Calculated properties

When La₃Pd₄In₇ [C2/m, No. 12] is calculated with DFT (r2SCAN), the states at the Fermi level per eV per atom of its element (La 5d) is 0.84, the states at the Fermi level per eV per atom of its element (La 4f) is 0.089, the states at the Fermi level per eV per atom of its element (Pd 4d) is 0.17, the states at the Fermi level per eV per atom of its element (In 5s) is 0.053 and the states at the Fermi level per eV per atom of its element (In 5p) is 0.43.
When V₂W [P3̄m1, No. 164] is calculated with DFT (r2SCAN), the states at the Fermi level per eV per atom of its element (V 3d) is 1.26 and the states at the Fermi level per eV per atom of its element (W 5d) is 0.41.
When Fe₄CuAl₅ [P4/mmm, No. 123] is calculated with DFT (r2SCAN), the states at the Fermi level per eV per atom of its element (Fe 3d) is 0.65, the states at the Fermi level per eV per atom of its element (Cu 3d) is 0.062 and the states at the Fermi level per eV per atom of its element (Al 3p) is 0.13.
We ran DFT (r2SCAN) on Hf₆PtAs₂ [P6̄2m, No. 189] and found that its states at the Fermi level per eV per atom of its element (Hf 5d) is 0.68, its states at the Fermi level per eV per atom of its element (Pt 5d) is 0.18, its states at the Fermi level per eV per atom of its element (As 4s) is 0.008 and its states at the Fermi level per eV per atom of its element (As 4p) is 0.060.